First-principles data

formula	system	functional	remark	harmonic wavenumber [cm-1]
clean Si(111)-2×2 with adatoms	band of the symmetric Ge-H stretch of GeH3 bonded to Si (one mode per cell) at the reacting site after the step GeH4(g) → GeH3* + H* (at an adatom and the nearest rest atom (bare Si and bare Si)), supercell cross-section 1.5 nm²	rev-vdW-DF2	the product may have lower forms	2036